Calculated properties

Q: What does r²SCAN+rVV10 give for the reaction O-Zr(NMe2)3* + H2O → O-Zr(NMe2)2(OH)* + HNMe2 (co-reactant's ligand exchange; following O-H* + Zr(NMe2)4 → O-Zr(NMe2)3* + HNMe2; the grafted Zr is bonded to two O of the surface) on hydroxylated monoclinic ZrO2(-111), with 4.5 bridging OH per nm² (1.33 nm² cell) (remark: not checked against measurements)?
A: The adsorption energy before reaction (negative if bound) is -1.24 eV, the reaction energy (from the separated reactants to the separated products) is -0.71 eV, the reaction energy (from the separated reactants to the separated products, at the best site found) is -0.83 eV, the reaction energy (from the separated reactants to the adsorbed products, before desorption) is -0.97 eV and the desorption energy of the gaseous product is 0.26 eV.